Calculated properties

Ni2Ca3Ge7 (space group Cmmm, No. 65)
functional: r²SCAN
EFG tensor eigenvalue Vzz for Ni: -1.60 ×10²¹ V/m²
EFG asymmetry parameter η at the Ni site: 0.65
magnitude of the Ni quadrupole coupling constant: 6.27 MHz
highest ν_NQR(Ni): 3.35 MHz

Y6Bi5Te (space group C2/m)
functional: r2SCAN+rVV10
bulk modulus: 62 GPa